DFT results

revTPSS run on TlCsO2(11-20) slab (space group R-3m), t_film = 3.5 Å (remark: doubtful: it includes the strain energy of another functional's geometry) finished: surface energy = 0.17 J/m^2
WC run on Ag5Au4(110) slab (space group I4/mmm), t_film = 18.3 Å finished: N(E) within ~0.2 eV of EF = 0.256 states/eV per atom
GW (G₀W₀@r²SCAN) run on Cd3O2S (space group Cc), Au substituting for Cd (next to 3 O), 1 out of 18 (remark: doubtful: the k-mesh, or the interpolation on it, may be too coarse) finished: theoretical widest gap in the density of states around EF = 0.537 eV, theoretical E_LUMO − E_HOMO = 0.537 eV
DFT-PBEsol run on Sn2Ca4S3O5 (space group Pm) finished: ΔHf = -2.05 eV per atom
MACE-MPA-0 (machine-learned potential) run on Ni6Fe (space group R-3) finished: single-crystal elastic constant C44 = 79.64 GPa, Poisson's ratio (Voigt–Reuss–Hill average) = 0.301, isotropic aggregate VP = 6.115 km/s, isotropic aggregate VS = 3.262 km/s, Debye temperature from elastic constants = 487.1 K
r²SCAN+rVV10 run on beta-lithium iron phosphate, neutral Fe vacancy, 28-atom cell, μi = μi(pure element) (remark: doubtful: it includes the strain energy of another functional's geometry) finished: formation energy E_f = 1.43 eV
BEEF-vdW run on SnAgMg (space group F-43m), neutral Mg antisite on the Ag site, 24-atom cell, μi = μi(pure element) finished: formation energy E_f = 0.44 eV
hybrid DFT (HSE06) run on AlNiMoTa(110) slab (space group F-43m), t_film = 10.8 Å finished: theoretical band gap Eg = 0.00 eV
DFT (r2SCAN) run on Ti4WAl2C3 (space group R3m), neutral W vacancy, 40-atom cell finished: N(E) within ~0.4 eV of EF = 0.336 states/eV per atom
HISS run on MoWTa2O11 (space group R3m) (remark: doubtful) finished: mh* (harmonic average over directions) = 1.970 m0
DFT (r2SCAN) run on Mo3VS6Se2 (space group Cm), neutral S vacancy (site 6 of 6), 24-atom cell finished: N(E) within ~0.4 eV of EF = 0.248 states/eV per atom, spin polarization P close to the Fermi level = -0.31 %, net magnetic moment of the simulation cell (spin only) = 1.024 Bohr magnetons, largest single-site spin moment (m_max) = 0.716 Bohr magnetons
DFT-PBEsol run on AgAuSr (space group P-6m2) (remark: without LO-TO splitting) finished: maximum zone-center phonon frequency (no LO-TO splitting) = 144 1/cm